the (001) CuInSiTe4 surface (space group I-4, #82) (Si termination above 2 Te, from the bulk band edges) was studied in r²SCAN+rVV10, where its electron affinity (EA) equals 4.14 eV.

Within HSE06, the (110) Ba2CeO6Pt surface (space group Fm-3m, #225) (2 O termination above Ba2CePtO2, from the bulk band edges) is found to have an electron affinity (EA) of 3.47 eV.

the (100) Ag3N5O6 surface (space group Cmc2_1, #36) (O termination above Ag, from the bulk band edges) was studied in r²SCAN, where its electron affinity (EA) equals 3.85 eV.

The (010) surface of Hg2ZnTe3 (space group Cc) (ending in HgTe over HgTe, from the bulk band edges) was studied in r²SCAN+rVV10, where its electron affinity (EA) equals 4.92 eV.

the (010) H6MgO16S4 surface (space group P2_1/c, #14) (2 H (out of H2O) termination above O (out of H2O) and O, from the bulk band edges) was studied in r²SCAN+rVV10, where its electron affinity (EA) equals 1.45 eV.

Within HSE06, the (31-3) CdHgTe2 surface (space group Cm, #8) (CdHgTe2 termination above CdHgTe2, from the bulk band edges) is found to have an electron affinity (EA) of 4.67 eV.

the (0001) GeO6SrTe surface (space group P312, #149) (a half-occupied layer of Sr termination above 3 O, from the bulk band edges) was studied in HSE06, where its electron affinity (EA) equals 0.46 eV.

The (010) surface of SiNF (space group Pmn21) (ending in F over Si, from the bulk band edges) was studied in r²SCAN+rVV10, where its electron affinity (EA) equals 2.57 eV.

Within HSE06, the (110) O3PbZr surface (space group I4/mcm, #140) (O termination above Zr2O2, from the bulk band edges) is found to have an electron affinity (EA) of 2.35 eV.

Within HSE06, the (201) surface of stibnite Sb2S3 (space group Pnma) (ending in S over 2 Sb, from the bulk band edges) is found to have an electron affinity (EA) of 3.93 eV.

the (111) Br4K2Pt surface (space group P4/mmm, #123) (Br termination above K2PtBr2, from the bulk band edges) was studied in r²SCAN+rVV10, where its electron affinity (EA) equals 4.19 eV.

the (110) Ba2NbO6W surface (space group Fm-3m, #225) (a half-occupied layer of O termination above Ba2NbWO2, from the bulk band edges) was studied in HSE06, where its electron affinity (EA) equals 3.42 eV.